Li2O4SiSr (space group P3_121) was studied in PBEsol, at the ground state's structure, where its estimated energy of the trivalent cerium 5d state below the bottom of the conduction band equals 1.00 eV.
O48Si21V2Zn (space group C2) was studied in r²SCAN+rVV10, where its heat of formation equals -2.94 eV atom⁻¹.
O4PoTe (space group P2_1/c) was studied in r²SCAN+rVV10, where its atomic volume equals 14.9 Å³/atom.
Within GGA-PBEsol, Al2MgNb(101) surface (space group P4/mmm) is found to have an electron work function of 4.16 eV.
Within r²SCAN+rVV10, ordered Hg0.2Cd0.8Te (space group R3m) is found to have a modulus of rigidity (G) of 14 GPa and a Young's modulus (Y) of 37 GPa.
Within r²SCAN, Al2BaMg2N4 (space group P4/m) is found to have a heat of formation of -1.22 eV atom⁻¹.
Within r²SCAN, LiNa2NbO4 (space group P2/c) is found to have an electron self-trapping energy of 0.84 eV, an electron polaron level depth (E_CBM − ε_pol) of 2.09 eV and an energy level below the CBM of an electron self-trapped on Nb of 2.09 eV.
Ce3O13Y5 (space group R-3) was studied in r²SCAN, where its computed Eg equals 0.00 eV.
Within r²SCAN, Hf3ScTi5(10-10) surface (space group P-62m) (remark: on the HfTi2 side of (10−10), next to Ti) is found to have an activation barrier Ea for dissociative adsorption of CH4(g) calculated with the r2SCAN functional of 0.25 eV, a r²SCAN transition state energy for dissociative chemisorption of CH4 of 0.25 eV and a dissociative chemisorption energy of CH4 with fragments on neighbouring sites at the r²SCAN level of -1.06 eV.
The (110) surface of Ag2PbZnS4 (space group I-4) was studied in r²SCAN+rVV10, where its surface energy γ equals 0.53 J m⁻².
orthorhombic GdO3Ti was studied in r²SCAN, where its atomic volume equals 11.7 Å³/atom.
Cu7RuV8O32 (space group C2/m) was studied in r²SCAN (remark: the magnetic order is undecided), where its highest magnetic moment on any atom equals 1.43 μB, its μ0M equals 0.11 T, its unsigned degree of spin polarisation at EF equals 100 % and its energetic preference for ferromagnetism over the lowest-lying alternative ordering equals 1 meV per magnetic atom.
Within r²SCAN, Ni12Si (space group Im-3) is found to have a ρ of 8.67 g/cc, an energy above the lowest-energy combination of other phases of 144 meV/atom, a cohesive energy of 4.62 eV atom⁻¹ and a density of states at the Fermi level of 1.12 per eV per atom.
Within r²SCAN+rVV10, Au4B2Ca3F32 (space group P3) is found to have an interlayer slip barrier per unit area of 1.70 meV/Å^2 and an interlayer sliding barrier (at the harder gap if there are two) of 1.70 meV/Å^2.
The (010) surface of PrPtGa2 (space group Cmcm) was studied in r²SCAN, where its surface energy γ equals 1.06 J m⁻².
The (001) surface of ThTcGaH2 (space group Cmcm) was studied in r²SCAN, where its surface energy γ equals 1.40 J m⁻².